DFT-r2SCAN gives the B20 CoSi(001) / about 10 Å of melt-quenched TaN / B20 CoSi(001) junction (the lowest in energy of 3 small samples, listed from the bottom up, close-packed rows parallel) (remark: a learned potential made the glass) a mean Bader net charge q of the Ta atoms in the interfacial layer of 1.85 e and a mean Bader net charge q of the N atoms in the interfacial layer of -1.68 e.
RPBE + a Boltzmann size-effect model predicts that CaCu₅ in P6/mmm (averaged over orientations, single crystal with fully diffuse surfaces) (remark: not checked against measurements; its bulk resistivity comes from a calculation that missed its lab check) has a 295 K resistivity of a 5 nm-thick film of 16.9 micro-ohm cm, a 295 K resistivity of a 10 nm-thick film of 11.9 micro-ohm cm, a 295 K resistivity of a 20 nm-thick film of 9.14 micro-ohm cm and a 295 K resistivity of a 50 nm-thick film of 7.38 micro-ohm cm.
DFT (LDA) gives polar Pca2₁ ZrO₂ containing Y on 6.25% of cation sites together with compensating O-site vacancies on 1.56% of O sites (stress-free, one quasi-random Zr30Y2O63 cell, uniform polarization reversal through the tetragonal structure) (remark: not checked against measurements) a polarisation switching barrier of 26.2 meV per formula unit and an energy of the switched state relative to the initial state, with the dopant sites unchanged of 12.9 meV per formula unit.
HISS + transition-state theory with r2SCAN prefactors gives H₂ as a molecular interstitial in an amorphous oxide with cation composition In:Ga = 2:1 (mean over sites beside voids) (remark: a learned potential made the glass; not checked against measurements) a log₁₀(k/s⁻¹) of the lowest-barrier H₂ migration hop at 100 °C, q = 0 of -4.0, a log₁₀(k/s⁻¹) of the lowest-barrier H₂ migration hop at 250 °C, q = 0 of 0.7 and a log₁₀(k/s⁻¹) of the lowest-barrier H₂ migration hop at 400 °C, q = 0 of 3.3.